r²SCAN+rVV10 predicts that the etch step Cl2(g) → Cl (on 1 In and 1 P) + Cl (on 1 In), with the surface's In-P parted (Cl2 breaking its Cl-Cl bond) on clean InP(110) surface (simulation cell with a 1.47 nm² cross-section parallel to the surface) has a Cl-Cl distance at the transition state, a bond that the reaction breaks of 2.43 Å and a lower bound on the imaginary-mode wavenumber of the transition state of 59 cm-1.
ωB97M-V//r²SCAN+rVV10 predicts that the etch step *Ga + *OH + HF(g) + NH3(g) → *Ga-F + H2O(g) + NH3(g) (HF turning OH into H2O, with NH3 as the proton's relay) on GaAs(110):OH,H (one OH per top Ga, one H per top As) (simulation cell with a 1.35 nm² cross-section parallel to the surface) (remark: not checked against measurements; a lower path may exist; the surface is metastable, as it has a lower form) has an activation barrier relative to the adsorbed state of 0.21 eV, a transition-state energy relative to the separated reactants of -0.97 eV, a backward barrier from the adsorbed product state of 0.55 eV and an effective activation energy Ea,eff (largest uphill climb from any state to a later one, desorption included) of 1.14 eV.
PBEsol ΔSCF on r²SCAN+rVV10 geometries gives a Cl atom (bonded to Si) of intact adsorbed SiHCl3 on adsorbate-free Al (111) facet (surface coverage 0.91 nm⁻²) (remark: its lab check passed, but had no case like this; partly dissociated, with a bond stretched by over 18%; at best metastable, as a reacted form is lower; a charge-transfer final state, so the main line may lie higher) a Cl 2p3/2 binding energy (referenced to the Fermi level, calibrated to one measured line) of 199.19 eV.
r²SCAN gives an In atom (bonded to 6 O; 3.81 Å from the defect) at an O vacancy (charge +2; the missing O was bonded to 2 In and 1 Zn; nearest metals Zn at 1.9 Å, In at 2.2 Å, In at 2.3 Å, In at 3.2 Å and In at 3.5 Å) in amorphous 10:1:1 indium-gallium-zinc oxide (remark: not checked against measurements; a learned potential made the glass; without the cell's charged background, about 0.2 eV higher per unit of positive charge; with the core hole its sign may differ) an initial-state indium 1s core-electron binding energy minus its mean value in the film without defects of -0.11 eV and a defect-induced initial-state shift in the In 1s binding energy of the same atom of 0.28 eV.
r²SCAN predicts that a carbon dopant on an aluminum site in aluminium nitride (AlN) (charge +2, Cs symmetry, local vibrational mode: the 3rd highest of 3, mostly of atoms other than the defect's C) (remark: may lie within the host's longitudinal optical band) has a fraction of the mode's kinetic energy on an N atom 1.42 Å from the defect's C (largest fraction among 3 such atoms) of 0.32, a mode kinetic energy fraction on N at 1.42 Å from the defect C atom (2nd highest value among 3 such neighbors) of 0.31 and a kinetic energy distribution (KED) fraction for the 3rd most contributing of 3 N atoms located 1.42 Å from the defect C of 0.31.
HSE gives hydrogen in an interstitial position neighboring a germanium dopant on an yttrium site in C-type yttrium(III) oxide (charge -1, spin 1/2, on the Y site with 6 O at a mean 2.28 Å, about C1 symmetry, nucleus: O with 1 Ge at 1.93 Å and 3 Y at 2.24 to 2.41 Å, 1.93 Å from the atom with the most spin) (remark: this charge is never the stable one) an isotropic ¹⁷O hyperfine constant A_iso of -3.28 MHz, a ¹⁷O dipolar hyperfine coupling T (A∥ = a_iso + 2T) of -7.90 MHz, a ¹⁷O quadrupole coupling constant of -2.72 MHz, a ηQ of 0.25, an integrated spin magnetization in the atom's Voronoi volume of 0.053 electrons and a net s-electron spin within the atom's projector augmented-wave sphere of 0.001 electrons.
r²SCAN predicts that the 12 O atoms (those within 4 Å of the defect) at interstitial H (charge -1; as H on metal; nearest metals Ga at 1.6 Å, Zn at 2.5 Å, Zn at 3.0 Å, Zn at 3.1 Å and Zn at 3.2 Å) in Ga-Zn-O in the amorphous phase (Ga:Zn at. ratio 2:1) (remark: not checked against measurements; a learned potential made the glass; usually not the lowest form at this charge; without the cell's charged background, about 0.2 eV higher per unit of positive charge) has an average defect-induced change in the initial-state O 1s binding energy of the same atoms of -0.12 eV.
r²SCAN with half a core hole predicts that an O atom (neighbours Ga at 1.83 Å (which has 4 O), Ga at 1.92 Å (4 O), Ga at 1.96 Å (3 O); 3.3 Å from the defect) at an O vacancy (charge 0; the missing O was bonded to 3 In and 1 Ga; nearest metals Ga at 1.6 Å, In at 2.1 Å, In at 2.6 Å, In at 2.6 Å and Ga at 3.6 Å) in amorphous In-Ga oxide (In:Ga = 1:1) (1 eV broadening, energy scale calibrated to ZnO's measured peak) (remark: such values missed their lab check; a learned potential made the glass) has an O K-edge absorption threshold (taken at a cross-section of 0.25 Mb) of 532.74 eV, a center of mass of the O K-edge XAS spectrum between 528 and 548 eV of 538.94 eV and a position of the only O K-edge absorption peak of 537.8 eV.
HSE predicts that Pb on In's site in InAl3As4 (P-43m) (an ordered alloy) (remark: spin-orbit coupling matters here, and is left out; this method missed its lab check) has a trap level Et − Ev (+/0) of 1.52 eV, a trap depth Ec − Et (+/0) of 0.63 eV, a trap level Et − Ev (0/−) of 1.88 eV and a trap depth Ec − Et (0/−) of 0.27 eV.
r²SCAN+rVV10 gives Nb_5/SiO2(101) (α-cristobalite, 2.4 OSiMe3 nm⁻², 2.4 OH nm⁻²) (most favorable adsorption geometry found, cluster unreacted with the surface) (remark: this method missed its lab check; may include a change of the surface itself; an atom lies within the surface; rests on an intact structure that is metastable against reacting with the surface) a ΔE per atom relative to bulk metal of 2.91 eV, a cohesive energy per atom of the adsorbed cluster, including its bonding to the surface, vs. free atoms (positive = bound) of 3.85 eV and an E_frag (3 + 2 atoms, fragments adsorbed) of 4.91 eV.
r²SCAN predicts that Ga-Sn-O in the amorphous phase, cation composition Ga:Sn = 1:1 (remark: a learned potential made the glass; not checked against measurements) has a percentage of Ga atoms with coordination number 4 of 40 %, a percentage of Ga atoms with coordination number 5 of 52 % and a percentage of Ga atoms with coordination number 6 of 7 %.
HSE gives a scandium dopant on a zirconium site neighboring a chlorine dopant on an oxygen site in monoclinic zirconium oxide (P2_1/c, #14) (charge +1, spin 1/2, on the O site with 3 Zr at a mean 2.09 Å, about C1 symmetry, nucleus: Zr with 7 O at 2.04 to 2.27 Å, 2.18 Å from the atom with the most spin) (remark: this charge is never the stable one; the isotropic part is numerically unsure by about 3 MHz; the isotropic part lacks core polarization) a smallest-magnitude principal value of the ⁹¹Zr hyperfine tensor of 8.14 MHz, a ⁹¹Zr hyperfine interaction tensor eigenvalue of second-largest magnitude of 8.69 MHz and a ⁹¹Zr hyperfine interaction tensor eigenvalue of greatest magnitude of 10.1 MHz.
r²SCAN gives a tellurium interstitial in cadmium(II) telluride (CdTe) (charge 0, atom: Te with 1 Te at 2.75 Å and 2 Cd at 2.77 to 2.87 Å, part of the defect) a ground-state partial charge on tellurium from Bader analysis of -0.37 e and a shift in the QTAIM atomic charge of Te from its value in the defect-free crystal of 0.23 e.
r²SCAN+rVV10//rev-vdW-DF2 predicts that the reaction Ru(Me-amd)2(CO)2* → Ru(Me-amd)2(CO)* + CO* on Ru(0001) precovered with 3.8 NH per nm² (1.59 nm² cell, Me-amd: N,N'-dimethylacetamidinate) (remark: the same calculation in rev-vdW-DF2 missed its lab check on clean surfaces' barriers) has a barrier height from the adsorbed reactant to the transition state of 0.35 eV and an ETS − E(gas-phase reactant) of -4.11 eV.
r²SCAN predicts that interstitial Pd in amorphous NbN (inserted into the largest voids, then relaxed, average over sites) (remark: a learned potential made the glass) has a Pd Bader charge in the transition state for the lowest-barrier migration hop of -0.62 e, an atomic volume of Pd from Bader analysis, saddle point of the easiest hop of 18.8 Å3, a Pd magnetic moment at the saddle point of the easiest hop of 0 μ_B and a minimum Pd–neighbour separation at the saddle point of the most facile hop of 2.17 Å.
r²SCAN+rVV10 predicts that La-substituted Pbca Hf0.25Zr0.75O2 (antipolar orthorhombic), La/(all cations) = 6.25%, compensating O vacancy site fraction = 1.56% (stress-free, Zr23Hf7La2O63 SQS supercell, one configuration) (remark: not checked against measurements) has a total energy relative to the ferroelectric orthorhombic phase (Pca21) of -8.4 meV per formula unit.